DFT results

crystal & space group & method & remark & result \\
\hline
CsCl-type LiPd & Pm-3m & r²SCAN & - & mean Bader charge (Li) 0.84 e; mean Bader charge (Pd) -0.84 e \\
intermetallic MnPd4Al3 & #166 & r²SCAN & metallic, and in good metals electrons carry most of the heat & bulk over shear modulus 3.08; longitudinal sound speed 5.34 km/s; transverse sound speed 2.54 km/s; mean sound speed 2.86 km/s; Debye temperature 350 K; minimum lattice thermal conductivity 0.98 W/(m K) \\